First-principles data

When trigonal V2HfCN2 (P3m1) is calculated with PET-OMAD-S (machine-learned potential), the bulk modulus B is 274 GPa. When a sheet of SnS is calculated with r²SCAN, the computed minimum direct band gap is 1.657 eV.